Computed values

Q: What does r²SCAN+rVV10 give for trigonal NbHfSTe3 in P3m1, no. 156?
A: The formation energy is -0.88 eV/atom.